{"formula": "gas-phase dissociative electron attachment e⁻ + PH2(vinyl) → PH(vinyl) + H⁻", "xc": "ωB97M-V//ωB97X-D3(BJ)", "remark": "not checked against measurements", "thermochemical threshold energy at 0 K [eV]": 2.48}
{"formula": "the gas-phase dissociative ionization e⁻ + MgH(iPr) → MgH⁺ + iPr + 2 e⁻", "xc": "PBE0-D3(BJ)//ωB97X-D3(BJ)", "remark": "not checked against measurements", "thermochemical threshold energy at 0 K [eV]": 9.03}
{"formula": "the gas-phase dissociative electron attachment e⁻ + ZrCl3I → ZrCl2I⁻ + Cl", "xc": "r2SCAN-D4//ωB97X-D3(BJ)", "remark": "not checked against measurements; a ground state's spin is unsure", "thermochemical threshold energy at 0 K [eV]": 3.39}
{"formula": "gas-phase reaction e + GeH2(PH3) → GeH(PH3) + H⁺ + 2e", "xc": "B2GP-PLYP-D3(BJ)//ωB97X-D3(BJ)", "remark": "not checked against measurements", "thermochemical threshold energy at 0 K [eV]": 16.43}
{"formula": "F⁻ formation from gaseous SiH3F by electron-induced ion-pair dissociation, leaving SiH3⁺", "xc": "r2SCAN-D4//ωB97X-D3(BJ)", "remark": "not checked against measurements", "thermochemical threshold energy at 0 K [eV]": 11.30}
{"formula": "the gas-phase dissociative electron attachment e⁻ + Si(OH)(OEt) → Si(OEt) + OH⁻", "xc": "CCSD(T)//ωB97X-D3(BJ)", "remark": "not checked against measurements", "thermochemical threshold energy at 0 K [eV]": 3.55}
{"formula": "gas-phase DEA reaction ReO2H + e⁻ → ReO2 + H⁻", "xc": "PBE0-D3(BJ)//ωB97X-D3(BJ)", "remark": "not checked against measurements; a ground state's spin is unsure", "thermochemical threshold energy at 0 K [eV]": 2.62}
{"formula": "polar dissociation of an isolated Ru(NH2)3 molecule to Ru(NH2)2⁺ and NH2⁻ by electron impact", "xc": "r2SCAN-D4//ωB97X-D3(BJ)", "remark": "not checked against measurements", "thermochemical threshold energy at 0 K [eV]": 10.02}
{"formula": "gas-phase dissociative electron attachment e⁻ + MgCp2 → MgCp + Cp⁻", "xc": "B2GP-PLYP-D3(BJ)//ωB97X-D3(BJ)", "remark": "not checked against measurements", "thermochemical threshold energy at 0 K [eV]": 1.64}
{"formula": "gas-phase ion-pair formation e⁻ + EtC≡CEt → CH3CH2CCCH2CH2⁺ (rearranged) + H⁻ + e⁻", "case": "parent molecule: 3-hexyne", "xc": "r2SCAN-D4//ωB97X-D3(BJ)", "remark": "not checked against measurements", "thermochemical threshold energy at 0 K [eV]": 9.83}
{"formula": "gas-phase dissociative ionization e⁻ + TeH(NMe2) → TeH + NMe2⁺ + 2 e⁻", "xc": "PBE0-D3(BJ)//ωB97X-D3(BJ)", "remark": "not checked against measurements; a ground state's spin is unsure; the ion is taken intact, though it has a lower isomer", "thermochemical threshold energy at 0 K [eV]": 10.27}
{"formula": "the gas-phase dissociative electron attachment e⁻ + SnFBr2 → SnFBr⁻ + Br", "xc": "r2SCAN-D4//ωB97X-D3(BJ)", "remark": "not checked against measurements", "thermochemical threshold energy at 0 K [eV]": 0.01}